Simulation summary

Calculations on AgAlSiS4 (C2) with HSE06 yield a density ρ of 3.113 g cm⁻³, an average nearest-neighbor distance ⟨dNN⟩ of 2.191 Å, a unit-cell parameter a of 8.082 Å, a unit-cell edge length b of 9.584 Å, a c lattice constant of 12.69 Å and an angle β between the conventional lattice vectors a and c of 108.5 °.
With r²SCAN+D3(BJ), we obtain for Si2C3 (Imma) a density ρ of 2.787 g cm⁻³, an average nearest-neighbor distance ⟨dNN⟩ of 1.662 Å, a unit-cell parameter a of 2.507 Å, a unit-cell edge length b of 20.21 Å, a c lattice constant of 4.336 Å and an average distance from the Si site to its first coordination shell of 1.946 Å.
With r2SCAN, we obtain for Lu4ScTl5 (P4/mmm) a density ρ of 11.77 g cm⁻³, an average nearest-neighbor distance ⟨dNN⟩ of 3.205 Å, a unit-cell parameter a of 3.455 Å, a c lattice constant of 20.88 Å and a mean Tl-site bond distance (CN = 12) of 3.295 Å.
With r2SCAN, we obtain for NiAgAl4 (P4/mmm) a density ρ of 4.554 g cm⁻³, an average nearest-neighbor distance ⟨dNN⟩ of 2.464 Å, a unit-cell parameter a of 4.035 Å, a c lattice constant of 6.147 Å and a mean Al-site bond distance (CN = 9) of 2.697 Å.
Calculations on CdGa4P4Se (R3m) with r2SCAN yield a density ρ of 4.560 g cm⁻³, an average nearest-neighbor distance ⟨dNN⟩ of 2.391 Å, a unit-cell parameter a of 3.905 Å, a c lattice constant of 49.15 Å and a mean Ga-site bond distance (CN = 4) of 2.379 Å.
With r2SCAN, we obtain for Ta2Zn2C (R-3m) a density ρ of 11.52 g cm⁻³, an average nearest-neighbor distance ⟨dNN⟩ of 2.393 Å, a unit-cell parameter a of 3.030 Å and a mean Zn-site bond distance (CN = 13) of 2.959 Å.
Calculations on MnCuSn (Pnma) with r2SCAN yield a density ρ of 7.939 g cm⁻³, an average nearest-neighbor distance ⟨dNN⟩ of 2.640 Å, a unit-cell parameter a of 4.971 Å, a unit-cell edge length b of 4.244 Å, a c lattice constant of 9.407 Å and a mean Cu-site bond distance (CN = 10) of 2.743 Å.
Calculations on Pb6Zn4Se2TeS7 (Pm) with r2SCAN yield a density ρ of 6.462 g cm⁻³, an average nearest-neighbor distance ⟨dNN⟩ of 2.568 Å, a unit-cell parameter a of 6.989 Å, a unit-cell edge length b of 4.052 Å, a c lattice constant of 18.42 Å and an angle β between the conventional lattice vectors a and c of 97.08 °.